Calculated properties

The initial uptake of trichloro(cyclopentadienyl)hafnium with no inhibitor on TiN(111) having a complete layer of O at the next N positions with H on one O in three, as against amorphous SiO$_2$ with 4.1 OH/nm² (precursor pressure of 10 Pa) was studied in transition-state theory on optB88-vdW//r2SCAN+rVV10 (no better than guessing on published processes) (remark: r2SCAN+rVV10 missed its lab check on sticking probabilities; first steps on ideal surfaces, not a film's selectivity; one patch of a glass that a learned potential made; the slab has a lower form; this approach missed its lab check on selectivity; uptake on SiO2 may be too low; uptake on oxidised TiN may be too low), where its orders of magnitude in uptake-rate ratio, oxidized TiN over SiO$_2$, at 150 °C equals -3.2, its orders of magnitude in uptake-rate ratio, oxidized TiN over SiO$_2$, at 250 °C equals -2.9 and its orders of magnitude in uptake-rate ratio, oxidized TiN over SiO$_2$, at 350 °C equals -2.4.